Task: estimate the PBE result for Si4Ge3C (#156) (remark: doubtful: it includes the strain energy of another functional's geometry).
Answer: energy of mixing from SiC and SiGe in the P63mc structure 334.6 meV/atom

Task: estimate the PBE result for Si4GeC3 (P3m1) (remark: doubtful: the cell and its end members may not have kept one structure).
Answer: energy of mixing from SiC and SiGe in the P63mc structure 241.9 meV/atom